Crystal  Case  Functional  Remark  Result
hydroxylated monoclinic HfO2(-111) surface with 2.3 terminal and 2.3 bridging OH groups per nm²  reaction O-H* + RuCp2 → O-Ru(C5H5)* + CpH (RuCp2 = bis(cyclopentadienyl)ruthenium), 1.31 nm² cell, gas at 10 Pa  transition-state theory on HSE06-D3(BJ)//r²SCAN+rVV10  r2SCAN+rVV10 missed its lab check on sticking probabilities; the reference surface relaxed to a lower form  Arrhenius activation energy Ea with the adsorbed state as initial state, T = 250 °C 2.06 eV; log10 of the rate constant from the adsorbed state in s⁻¹ at 250 °C -7.8; common logarithm of the rate coefficient for the reverse process (per second) at 250 °C 9.1; log10 of the reaction probability per surface collision at 250 °C -15.9
clean TiN(100)  reaction [C5H7O2]* + Mo(C6H6)2 → [C5H7O2]Mo(C6H6)* + C6H6 at a full inhibitor layer of acetylacetone (enol) (bound by Hacac → C5H7O2* + ½ H2; 3.4 per nm²), less one molecule per cell,, 1.78 nm² cell, gas at 10 Pa  transition-state theory on r²SCAN+rVV10  not checked against measurements; its electronic state is in doubt; the top may be a constrained point on the way into the layer; with estimated vibrations  Arrhenius activation energy Ea with the adsorbed state as initial state, T = 250 °C 1.27 eV; log10 of the rate constant from the adsorbed state in s⁻¹ at 250 °C 0.5
clean CoSi2(111) terminated by a Si-Co-Si trilayer  reaction aniline → NHPh* + H* (by N-H scission), 1.10 nm² cell, gas at 10 Pa  transition-state theory on optB88-vdW//r²SCAN+rVV10  r2SCAN+rVV10 missed its lab check on sticking probabilities; with estimated vibrations  Arrhenius activation energy Ea with the adsorbed state as initial state, T = 250 °C 0.76 eV; log10 of the rate constant from the adsorbed state in s⁻¹ at 250 °C 5.9; common logarithm of the rate coefficient for the reverse process (per second) at 250 °C 2.0; log10 of the reaction probability per surface collision at 250 °C -2.8
clean Cu(110)  reaction MoCl5 → MoCl4* + Cl* at a full inhibitor layer of (dimethylamino)trimethylsilane (bound by SiMe3(NMe2) → SiC5H14N* + ½ H2; 1.9 per nm²), 1.08 nm² cell, gas at 10 Pa  transition-state theory on rev-vdW-DF2//r²SCAN+rVV10  not checked against measurements; an unconfirmed saddle; the inhibitors move aside, over an unknown barrier; with estimated vibrations  Arrhenius activation energy Ea with the adsorbed state as initial state, T = 400 °C 0.38 eV; log10 of the rate constant from the adsorbed state in s⁻¹ at 400 °C 10.4; common logarithm of the rate coefficient for the reverse process (per second) at 400 °C 8.1; log₁₀ of the forward reaction rate per surface site (s⁻¹) at 400 °C, back reaction ignored 4.1
bare W(110)  reaction [C4H9O3P]H* + MoF6 → [C4H9O3P]MoF5* + HF at a full inhibitor layer of butylphosphonic acid (bound by BuPO3H2 → PC4H10O3* + ½ H2; 5.4 per nm²), less one molecule per cell,, 1.48 nm² cell, gas at 10 Pa  transition-state theory on rev-vdW-DF2//r²SCAN+rVV10  not checked against measurements; a higher saddle may lie on the way; an unconfirmed saddle; the reference layer relaxed to a lower form; with estimated vibrations  Arrhenius activation energy Ea with the adsorbed state as initial state, T = 400 °C 0.95 eV; log10 of the rate constant from the adsorbed state in s⁻¹ at 400 °C 6.1; log10 of the reaction probability per surface collision at 400 °C 0.0
amorphous SiO2 with 4.1 OH/nm²  reaction C6H15Si* + H2 → C6H16Si + H* at a full inhibitor layer of butyl(dimethylamino)dimethylsilane (bound by SiMe2(nBu)(NMe2) + H* → SiC6H15* + C2H7N; 2.1 per nm²), 1.45 nm² cell, gas at 10 Pa  transition-state theory on optB88-vdW//r²SCAN+rVV10  r2SCAN+rVV10 missed its lab check on layers' densities and losses; one patch of a glass that a learned potential made; the slab has a lower form  Arrhenius activation energy Ea with the adsorbed state as initial state, T = 250 °C 2.50 eV; log10 of the rate constant from the adsorbed state in s⁻¹ at 250 °C -12.8; common logarithm of the rate coefficient for the reverse process (per second) at 250 °C 0.8; log10 of the rate coefficient for desorption of the gaseous product in s⁻¹ at 250 °C 11.5; log10 of the reaction probability per surface collision at 250 °C -27.2
β-Si3N4(0001) with 6.0 OH and 6.0 NH per nm², carrying the product of O-H* + Mo(MeCp)(CO)2(NO) → O-Mo(CO)2(NO)* + MeCpH  reaction Mo(CO)2(NO)* + H2 → Mo(CO)(NO)(H2)* + CO, 1.50 nm² cell, gas at 10 Pa  transition-state theory on r²SCAN+rVV10  not checked against measurements; a higher saddle may lie on the way; the precursor's own reaction is doubtful; the saddle may be that of another motion; the slab has a lower form  Arrhenius activation energy Ea with the adsorbed state as initial state, T = 250 °C 1.34 eV; log10(ν / s⁻¹) of the reaction out of the adsorbed state at 250 °C 14.2; log10 of the rate constant from the adsorbed state in s⁻¹ at 250 °C 1.3; common logarithm of the rate coefficient for the reverse process (per second) at 250 °C 12.3; log10 of the reaction probability per surface collision at 250 °C -12.6
Si(100)-(2×1), with one H on each dimer atom, carrying the product of Mo(cht)(CO)3 → Mo(cht)(CO)2* + CO  reaction Mo(cht)(CO)2* + H2 → MoH(CO)2(cht·H)* (and then MoC9H10O2 leaves to the gas), 1.18 nm² cell, gas at 10 Pa  transition-state theory on r²SCAN+rVV10  not checked against measurements; with estimated vibrations  Arrhenius activation energy Ea with the adsorbed state as initial state, T = 250 °C 1.13 eV; log10(ν / s⁻¹) of the reaction out of the adsorbed state at 250 °C 11.0; log10 of the rate constant from the adsorbed state in s⁻¹ at 250 °C 0.1; common logarithm of the rate coefficient for the reverse process (per second) at 250 °C 9.0; log10 of the reaction probability per surface collision at 250 °C -12.4
clean Pt(111)  reaction C6H15O3Si* + H2 → Si(nPr)(OMe)3 + H* at a full inhibitor layer of trimethoxy(propyl)silane (bound by Si(nPr)(OMe)3 → SiC6H15O3* + ½ H2; 1.8 per nm²), 1.67 nm² cell, gas at 10 Pa  transition-state theory on optB88-vdW//r²SCAN+rVV10  r2SCAN+rVV10 missed its lab check on layers' densities and losses; the saddle may be that of another motion  Arrhenius activation energy Ea with the adsorbed state as initial state, T = 250 °C 0.31 eV; log10 of the rate constant from the adsorbed state in s⁻¹ at 250 °C 8.7; common logarithm of the rate coefficient for the reverse process (per second) at 250 °C 2.9; log10 of the reaction probability per surface collision at 250 °C -4.8
clean Ru(0001)  reaction C2H5S* + H2 → C2H6S + H* at a full inhibitor layer of diethyl sulfide (bound by Et2S → C2H5S* + C2H5*; 2.5 per nm²), 1.57 nm² cell, gas at 10 Pa  transition-state theory on rev-vdW-DF2//r²SCAN+rVV10  r2SCAN+rVV10 missed its lab check on layers' densities and losses; a bond of the adsorbed molecule is much longer than in the gas; the reference surface relaxed to a lower form  Arrhenius activation energy Ea with the adsorbed state as initial state, T = 250 °C 1.24 eV; log10 of the rate constant from the adsorbed state in s⁻¹ at 250 °C 0.5
amorphous Al2O3 with 7.2 OH/nm²  reaction C8H17S* + H2 → OctSH + H* at a full inhibitor layer of 1-octanethiol (bound by OctSH + OH* → C8H17S* + H2O; 4.5 per nm²), 1.11 nm² cell, gas at 10 Pa  transition-state theory on r²SCAN+rVV10  this method missed its lab check on layers' densities and losses; one patch of a glass that a learned potential made; the slab has a lower form  Arrhenius activation energy Ea with the adsorbed state as initial state, T = 250 °C 1.39 eV; log10(ν / s⁻¹) of the reaction out of the adsorbed state at 250 °C 11.5; log10 of the rate constant from the adsorbed state in s⁻¹ at 250 °C -1.9; common logarithm of the rate coefficient for the reverse process (per second) at 250 °C 6.6; activation energy from the local Arrhenius slope for gaseous product desorption at 250 °C 0.90 eV; log10 of the pre-exponential factor for product desorption in s⁻¹ at 250 °C 19.3
hydroxylated monoclinic ZrO2(-111), with 4.5 bridging OH per nm², carrying the product of O-H* + Mo(NMe2)4 → O-Mo(NMe2)3* + HNMe2  reaction Mo(NMe2)3* + H2 → MoH(NMe2)2* + HNMe2 (with further changes of bonds), 1.33 nm² cell, gas at 10 Pa  transition-state theory on ωB97M-V//r²SCAN+rVV10  not checked against measurements; a barrierless path may exist; a bond of the adsorbed molecule is much longer than in the gas; includes a rearrangement of the surface; the precursor's own reaction is doubtful  Arrhenius activation energy Ea with the adsorbed state as initial state, T = 250 °C 0.73 eV; log10 of the rate constant from the adsorbed state in s⁻¹ at 250 °C 6.1